Calculated properties

According to vdW-DF-C09, IrPt2Te6 (C2/m) has an atomic volume of 24.9 Å³/atom.

According to DFT-LDA, TiIrSi2 (Pmc21, no. 26) (remark: doubtful: the average over energy may be far from the value at the Fermi level itself, and can even change the other way) has a density of states N(E) averaged over approximately EF ± 0.2 eV of 0.604 states/eV per atom.